Simulation summary

When an O atom (bonded to 3 In and 1 Ga; 2.77 Å from the defect) at interstitial H (charge -1; as H on metal; nearest metals Zn at 1.6 Å, In at 2.3 Å, In at 2.6 Å, Zn at 3.7 Å and Ga at 3.7 Å) in amorphous In-Ga-Zn-O (In:Ga:Zn = 3:1:1) is calculated with DFT-r2SCAN (remark: not checked against measurements; a learned potential made the glass; usually not the lowest form at this charge; includes a lasting rearrangement of the glass; without the cell's charged background, about 0.2 eV higher per unit of positive charge; with the core hole its sign may differ), the initial-state O 1s binding-energy shift (relative to its element's mean in the defect-free film) is 0.36 eV and the initial-state O 1s binding-energy shift (relative to the same atom without the defect) is 0.04 eV.

We ran DFT-r2SCAN on an O atom (bonded to 3 In; 1.73 Å from the defect) at interstitial H (charge -1; as a hydroxyl; nearest metals Zn at 2.4 Å, In at 2.8 Å, In at 2.9 Å, In at 3.0 Å and In at 3.1 Å) in amorphous In-Zn mixed oxide with a molar In-to-Zn ratio of 2:1 (remark: not checked against measurements; a learned potential made the glass; metals trap two of the electrons, and in HSE06 such forms are almost never as stable as charge +1; without the cell's charged background, about 0.2 eV higher per unit of positive charge; with the core hole its sign may differ) and found that its initial-state O 1s binding-energy shift (relative to its element's mean in the defect-free film) is -0.08 eV and its initial-state O 1s binding-energy shift (relative to the same atom without the defect) is 0.32 eV.

When an O atom (bonded to 1 In, 1 Ga and 1 Zn; 3.71 Å from the defect) at an O vacancy holding one H (charge -1; as H on metal; the missing O was bonded to 1 In, 1 Ga and 1 Zn; nearest metals Ga at 1.7 Å, In at 2.0 Å, Zn at 2.2 Å, Ga at 3.2 Å and Ga at 3.7 Å) in amorphous In-Ga-Zn oxide (In:Ga:Zn = 1:4:1) is calculated with DFT-r2SCAN (remark: not checked against measurements; a learned potential made the glass; metals trap two of the electrons, and in HSE06 such forms are almost never as stable as charge +1; without the cell's charged background, about 0.2 eV higher per unit of positive charge; with the core hole its sign may differ), the initial-state O 1s binding-energy shift (relative to its element's mean in the defect-free film) is -0.49 eV and the initial-state O 1s binding-energy shift (relative to the same atom without the defect) is -0.34 eV.

We ran DFT-r2SCAN on an O atom (bonded to 1 In and 2 Ga; 3.27 Å from the defect) at an O vacancy with one H 2.6 Å away (charge -1; as H on metal; the missing O was bonded to 3 In; the metals nearest to the vacant site are In at 1.5 Å, In at 2.0 Å, In at 2.3 Å, Ga at 3.1 Å and Zn at 3.2 Å) in amorphous In-Ga-Zn-O (In:Ga:Zn = 2:3:1) (remark: not checked against measurements; a learned potential made the glass; metals trap two of the electrons, and in HSE06 such forms are almost never as stable as charge +1; without the cell's charged background, about 0.2 eV higher per unit of positive charge; with the core hole its sign may differ) and found that its initial-state O 1s binding-energy shift (relative to its element's mean in the defect-free film) is 0.24 eV and its initial-state O 1s binding-energy shift (relative to the same atom without the defect) is 0.07 eV.

We ran DFT-r2SCAN on an O atom (neighbours Ga at 1.89 Å (which has 4 O), In at 2.25 Å (6 O), In at 2.26 Å (6 O), In at 2.36 Å (6 O)) in amorphous In-Ga mixed oxide with a molar In-to-Ga ratio of 2:1 (defect-free, quenched sample 8) (remark: not checked against measurements; a learned potential made the glass) and found that its initial-state O 1s binding-energy shift (relative to its element's mean in the defect-free film) is 0.12 eV.

When an O atom (bonded to 1 In and 2 Ga; 3.63 Å from the defect) at an O vacancy holding two H (charge +2; as one H on metal and a hydroxyl; the missing O was bonded to 1 In and 2 Ga; nearest metals Ga at 1.9 Å, In at 2.2 Å, Ga at 2.5 Å, Ga at 2.8 Å and Ga at 3.6 Å) in amorphous In-Ga oxide (In:Ga = 1:2) is calculated with DFT-r2SCAN (remark: not checked against measurements; a learned potential made the glass; without the cell's charged background, about 0.2 eV higher per unit of positive charge; with the core hole its sign may differ), the initial-state O 1s binding-energy shift (relative to its element's mean in the defect-free film) is 0.12 eV and the initial-state O 1s binding-energy shift (relative to the same atom without the defect) is 0.22 eV.

We ran DFT-r2SCAN on an O atom (bonded to 3 Ga; 3.14 Å from the defect) at an O vacancy (charge 0; the missing O was bonded to 1 Ga and 2 Zn; nearest metals Ga at 1.5 Å, Zn at 1.6 Å, Zn at 2.5 Å, Ga at 3.2 Å and Ga at 3.5 Å) in amorphous Ga-Zn oxide (Ga:Zn = 5:1) (remark: not checked against measurements; a learned potential made the glass; with the core hole its sign may differ) and found that its initial-state O 1s binding-energy shift (relative to its element's mean in the defect-free film) is -0.61 eV and its initial-state O 1s binding-energy shift (relative to the same atom without the defect) is -0.19 eV.

When an O atom (bonded to 4 In; 3.39 Å from the defect) at interstitial H (charge +1; as a hydroxyl; nearest metals In at 2.5 Å, In at 2.6 Å, In at 2.6 Å, In at 2.7 Å and In at 3.2 Å) in amorphous In-Ga-Zn-O (In:Ga:Zn = 10:1:1) is calculated with DFT-r2SCAN (remark: not checked against measurements; a learned potential made the glass; without the cell's charged background, about 0.2 eV higher per unit of positive charge; with the core hole its sign may differ), the initial-state O 1s binding-energy shift (relative to its element's mean in the defect-free film) is -0.13 eV and the initial-state O 1s binding-energy shift (relative to the same atom without the defect) is 0.20 eV.

We ran DFT-r2SCAN on an O atom (bonded to 4 In; 3.95 Å from the defect) at interstitial H (charge -1; as a hydroxyl; nearest metals In at 2.6 Å, In at 2.6 Å, In at 2.7 Å, Zn at 2.9 Å and In at 2.9 Å) in amorphous In-Zn mixed oxide with a molar In-to-Zn ratio of 5:1 (remark: not checked against measurements; a learned potential made the glass; it may ionize in a larger cell; metals trap two of the electrons, and in HSE06 such forms are almost never as stable as charge +1; includes a lasting rearrangement of the glass; without the cell's charged background, about 0.2 eV higher per unit of positive charge; with the core hole its sign may differ) and found that its initial-state O 1s binding-energy shift (relative to its element's mean in the defect-free film) is 0.35 eV and its initial-state O 1s binding-energy shift (relative to the same atom without the defect) is 0.14 eV.

We ran DFT-r2SCAN on an O atom (bonded to 1 In and 2 Ga; 3.84 Å from the defect) (the higher in shift of 2 such) at an O vacancy with one H 2.4 Å away (charge -1; as H on metal; the missing O was bonded to 1 In and 2 Ga; the metals nearest to the vacant site are Ga at 1.3 Å, In at 1.9 Å, Ga at 2.2 Å, Ga at 3.6 Å and In at 3.6 Å) in amorphous In-Ga mixed oxide with a molar In-to-Ga ratio of 1:1 (remark: not checked against measurements; a learned potential made the glass; metals trap two of the electrons, and in HSE06 such forms are almost never as stable as charge +1; without the cell's charged background, about 0.2 eV higher per unit of positive charge; with the core hole its sign may differ) and found that its initial-state O 1s binding-energy shift (relative to its element's mean in the defect-free film) is 0.43 eV and its initial-state O 1s binding-energy shift (relative to the same atom without the defect) is 0.69 eV.

We ran DFT-r2SCAN on an O atom (bonded to 3 Ga; 1.64 Å from the defect) at interstitial H (charge -1; as a hydroxyl; nearest metals Zn at 2.3 Å, Ga at 2.4 Å, Ga at 2.5 Å, Ga at 2.7 Å and Ga at 2.8 Å) in amorphous Ga-Zn oxide (Ga:Zn = 2:1) (remark: not checked against measurements; a learned potential made the glass; metals trap two of the electrons; includes a lasting rearrangement of the glass; without the cell's charged background, about 0.2 eV higher per unit of positive charge; with the core hole its sign may differ) and found that its initial-state O 1s binding-energy shift (relative to its element's mean in the defect-free film) is 0.67 eV and its initial-state O 1s binding-energy shift (relative to the same atom without the defect) is 0.52 eV.

We ran DFT-r2SCAN on an O atom (bonded to 2 In and 2 Zn; 2.62 Å from the defect) at an O vacancy holding one H (charge -1; as H on metal; the missing O was bonded to 1 In and 2 Zn; nearest metals Zn at 1.6 Å, Zn at 1.8 Å, In at 1.8 Å, In at 2.8 Å and Zn at 2.8 Å) in amorphous In-Ga-Zn-O (In:Ga:Zn = 1:1:4) (remark: not checked against measurements; a learned potential made the glass; metals trap two of the electrons, and in HSE06 such forms are almost never as stable as charge +1; without the cell's charged background, about 0.2 eV higher per unit of positive charge; with the core hole its sign may differ) and found that its initial-state O 1s binding-energy shift (relative to its element's mean in the defect-free film) is 0.06 eV and its initial-state O 1s binding-energy shift (relative to the same atom without the defect) is -0.38 eV.

We ran DFT-r2SCAN on an O atom (bonded to 1 In and 2 Zn; 3.78 Å from the defect) at two interstitial H from a split H2 (charge 0; as one H on metal and a hydroxyl; the metals nearest to either H are Zn at 1.6 Å, Zn at 2.4 Å, Zn at 2.4 Å, Zn at 2.5 Å and In at 2.6 Å) in amorphous In-Zn mixed oxide with a molar In-to-Zn ratio of 1:2 (remark: not checked against measurements; a learned potential made the glass; with the core hole its sign may differ) and found that its initial-state O 1s binding-energy shift (relative to its element's mean in the defect-free film) is -0.29 eV and its initial-state O 1s binding-energy shift (relative to the same atom without the defect) is 0.02 eV.

We ran DFT-r2SCAN on an O atom (of a hydroxyl; neighbours Zn at 1.98 Å (which has 4 O), Zn at 2.10 Å (3 O), In at 2.44 Å (5 O); H at 0.976 Å; 0.98 Å from the defect) at two interstitial H from a split H2 (charge 0; as one H on metal and a hydroxyl; the metals nearest to either H are In at 1.7 Å, Zn at 2.4 Å, Zn at 2.4 Å, In at 2.8 Å and Zn at 3.4 Å) in low-density amorphous InGaZnO4 (4.75 g/cm³) (remark: not checked against measurements; a learned potential made the glass; the structure isn't a minimum in HSE06; with the core hole its sign may differ) and found that its initial-state O 1s binding-energy shift (relative to its element's mean in the defect-free film) is 1.14 eV and its initial-state O 1s binding-energy shift (relative to the same atom without the defect) is 1.53 eV.

When an O atom (bonded to 3 Ga; 3.22 Å from the defect) at an O vacancy (charge +2; the missing O was bonded to 1 In and 2 Ga; nearest metals Ga at 2.4 Å, Ga at 2.6 Å, In at 2.6 Å, In at 3.0 Å and Ga at 3.1 Å) in amorphous In-Ga mixed oxide with a molar In-to-Ga ratio of 1:5 is calculated with DFT-r2SCAN (remark: not checked against measurements; a learned potential made the glass; includes a lasting rearrangement of the glass; without the cell's charged background, about 0.2 eV higher per unit of positive charge; with the core hole its sign may differ), the initial-state O 1s binding-energy shift (relative to its element's mean in the defect-free film) is 0.31 eV and the initial-state O 1s binding-energy shift (relative to the same atom without the defect) is 0.27 eV.

We ran DFT-r2SCAN on an O atom (neighbours Ga at 1.88 Å (which has 4 O), Zn at 2.06 Å (4 O), Zn at 2.12 Å (5 O), In at 2.25 Å (6 O)) in amorphous In-Ga-Zn-O (In:Ga:Zn = 5:1:3) (defect-free, quenched sample 6) (remark: not checked against measurements; a learned potential made the glass) and found that its initial-state O 1s binding-energy shift (relative to its element's mean in the defect-free film) is 0.28 eV.

We ran DFT-r2SCAN on an O atom (bonded to 1 In and 3 Zn; 3.17 Å from the defect) at interstitial H (charge +1; as a hydroxyl; nearest metals Zn at 2.3 Å, Zn at 2.4 Å, Zn at 2.8 Å, Zn at 2.8 Å and Zn at 2.8 Å) in amorphous In-Zn oxide (In:Zn = 1:5) (remark: not checked against measurements; a learned potential made the glass; without the cell's charged background, about 0.2 eV higher per unit of positive charge; with the core hole its sign may differ) and found that its initial-state O 1s binding-energy shift (relative to its element's mean in the defect-free film) is 0.17 eV and its initial-state O 1s binding-energy shift (relative to the same atom without the defect) is 0.42 eV.

We ran DFT-r2SCAN on an O atom (bonded to 1 In, 1 Ga and 1 Zn; 3.56 Å from the defect) at an O vacancy (charge 0; the missing O was bonded to 2 Ga and 1 Zn; nearest metals Ga at 1.7 Å, Ga at 1.7 Å, Zn at 2.8 Å, Ga at 3.2 Å and Ga at 3.3 Å) in amorphous In-Ga-Zn-O (In:Ga:Zn = 1:3:2) (remark: not checked against measurements; a learned potential made the glass; with the core hole its sign may differ) and found that its initial-state O 1s binding-energy shift (relative to its element's mean in the defect-free film) is -0.75 eV and its initial-state O 1s binding-energy shift (relative to the same atom without the defect) is 0.06 eV.

When an O atom (bonded to 1 In, 1 Ga and 2 Zn; 3.49 Å from the defect) at an O vacancy (charge 0; the missing O was bonded to 4 Zn; nearest metals Zn at 1.6 Å, Zn at 1.6 Å, Zn at 1.7 Å, Zn at 2.1 Å and Ga at 3.5 Å) in amorphous In-Ga-Zn-O (In:Ga:Zn = 5:1:6) is calculated with DFT-r2SCAN (remark: not checked against measurements; a learned potential made the glass; with the core hole its sign may differ), the initial-state O 1s binding-energy shift (relative to its element's mean in the defect-free film) is 0.82 eV and the initial-state O 1s binding-energy shift (relative to the same atom without the defect) is -0.07 eV.

When an O atom (bonded to 2 In, 1 Ga and 1 Zn; to 2 In, 1 Ga and 2 Zn without the defect; 3.17 Å from the defect) at interstitial H (charge -1; as a hydroxyl; nearest metals Zn at 2.5 Å, Ga at 2.7 Å, Zn at 2.7 Å, In at 2.9 Å and In at 2.9 Å) in amorphous In-Ga-Zn-O (In:Ga:Zn = 2:1:3) is calculated with DFT-r2SCAN (remark: not checked against measurements; a learned potential made the glass; it may ionize in a larger cell; metals trap two of the electrons, and in HSE06 such forms are almost never as stable as charge +1; includes a lasting rearrangement of the glass; without the cell's charged background, about 0.2 eV higher per unit of positive charge; with the core hole its sign may differ), the initial-state O 1s binding-energy shift (relative to its element's mean in the defect-free film) is 0.06 eV and the initial-state O 1s binding-energy shift (relative to the same atom without the defect) is -0.07 eV.

We ran DFT-r2SCAN on an O atom (of a hydroxyl; neighbours Ga at 2.07 Å (which has 4 O), In at 2.20 Å (6 O), In at 2.26 Å (7 O); H at 0.979 Å; 0.98 Å from the defect) at interstitial H (charge -1; as a hydroxyl; nearest metals Ga at 2.6 Å, Ga at 2.6 Å, In at 2.6 Å, Ga at 2.6 Å and In at 2.7 Å) in amorphous In-Ga-Zn-O (In:Ga:Zn = 3:2:1) (remark: not checked against measurements; a learned potential made the glass; it may ionize in a larger cell; metals trap two of the electrons, and in HSE06 such forms are almost never as stable as charge +1; without the cell's charged background, about 0.2 eV higher per unit of positive charge; with the core hole its sign may differ) and found that its initial-state O 1s binding-energy shift (relative to its element's mean in the defect-free film) is 0.65 eV and its initial-state O 1s binding-energy shift (relative to the same atom without the defect) is 0.81 eV.

We ran DFT-r2SCAN on an O atom (bonded to 3 In and 1 Zn; 3.93 Å from the defect) at interstitial H (charge -1; as a hydroxyl; nearest metals Zn at 2.4 Å, In at 2.6 Å, In at 2.7 Å, In at 3.0 Å and In at 3.3 Å) in amorphous In-Ga-Zn-O (In:Ga:Zn = 4:1:1) (remark: not checked against measurements; a learned potential made the glass; metals trap two of the electrons, and in HSE06 such forms are almost never as stable as charge +1; includes a lasting rearrangement of the glass; without the cell's charged background, about 0.2 eV higher per unit of positive charge; with the core hole its sign may differ) and found that its initial-state O 1s binding-energy shift (relative to its element's mean in the defect-free film) is 0.46 eV and its initial-state O 1s binding-energy shift (relative to the same atom without the defect) is 0.23 eV.

We ran DFT-r2SCAN on an O atom (neighbours Ga at 1.82 Å (which has 4 O), Ga at 1.86 Å (4 O), Ga at 1.95 Å (6 O); 3.97 Å from the defect) at interstitial H (charge -1; as H on metal; nearest metals Ga at 1.5 Å, Ga at 2.5 Å, Ga at 2.8 Å, Ga at 3.2 Å and Ga at 3.4 Å) in amorphous Ga2O3 (remark: not checked against measurements; a learned potential made the glass; usually not the lowest form at this charge; without the cell's charged background, about 0.2 eV higher per unit of positive charge; with the core hole its sign may differ) and found that its initial-state O 1s binding-energy shift (relative to its element's mean in the defect-free film) is -0.57 eV and its initial-state O 1s binding-energy shift (relative to the same atom without the defect) is -0.80 eV.

We ran DFT-r2SCAN on an O atom (bonded to 3 Zn; 3.53 Å from the defect) at an O vacancy (charge +2; the missing O was bonded to 1 Ga and 3 Zn; nearest metals Zn at 2.3 Å, Zn at 2.8 Å, Zn at 3.3 Å, Zn at 3.3 Å and Zn at 3.6 Å) in amorphous Ga-Zn mixed oxide with a molar Ga-to-Zn ratio of 1:2 (remark: not checked against measurements; a learned potential made the glass; includes a lasting rearrangement of the glass; without the cell's charged background, about 0.2 eV higher per unit of positive charge; with the core hole its sign may differ) and found that its initial-state O 1s binding-energy shift (relative to its element's mean in the defect-free film) is -0.79 eV and its initial-state O 1s binding-energy shift (relative to the same atom without the defect) is -0.20 eV.

When an O atom (of a hydroxyl; neighbours Ga at 1.89 Å (which has 4 O), Zn at 2.01 Å (4 O), Zn at 2.25 Å (4 O); H at 1.011 Å; 1.01 Å from the defect) at interstitial H (charge +1; as a hydroxyl; nearest metals Ga at 2.3 Å, Zn at 2.4 Å, Zn at 2.5 Å, Ga at 2.7 Å and Ga at 2.8 Å) in amorphous Ga-Zn oxide (Ga:Zn = 1:1) is calculated with DFT-r2SCAN (remark: not checked against measurements; a learned potential made the glass; without the cell's charged background, about 0.2 eV higher per unit of positive charge; with the core hole its sign may differ), the initial-state O 1s binding-energy shift (relative to its element's mean in the defect-free film) is 1.03 eV and the initial-state O 1s binding-energy shift (relative to the same atom without the defect) is 1.40 eV.

When an O atom (bonded to 4 In; 3.21 Å from the defect) at an O vacancy holding two H (charge +2; as one H on metal and a hydroxyl; the missing O was bonded to 4 In; nearest metals In at 2.2 Å, In at 2.2 Å, In at 2.2 Å, In at 2.7 Å and In at 3.8 Å) in amorphous In-Ga oxide (In:Ga = 3:1) is calculated with DFT-r2SCAN (remark: not checked against measurements; a learned potential made the glass; without the cell's charged background, about 0.2 eV higher per unit of positive charge; with the core hole its sign may differ), the initial-state O 1s binding-energy shift (relative to its element's mean in the defect-free film) is 0.04 eV and the initial-state O 1s binding-energy shift (relative to the same atom without the defect) is 0.12 eV.

When an O atom (bonded to 3 Ga; 2.48 Å from the defect) at an O vacancy holding one H (charge -1; as H on metal; the missing O was bonded to 1 In, 1 Ga and 1 Zn; nearest metals Ga at 1.8 Å, Zn at 2.1 Å, In at 2.6 Å, Zn at 3.0 Å and Ga at 3.2 Å) in amorphous In-Ga-Zn oxide (In:Ga:Zn = 1:2:1) is calculated with DFT-r2SCAN (remark: not checked against measurements; a learned potential made the glass; it may ionize in a larger cell; metals trap two of the electrons, and in HSE06 such forms are almost never as stable as charge +1; without the cell's charged background, about 0.2 eV higher per unit of positive charge; with the core hole its sign may differ), the initial-state O 1s binding-energy shift (relative to its element's mean in the defect-free film) is 0.71 eV and the initial-state O 1s binding-energy shift (relative to the same atom without the defect) is 0.01 eV.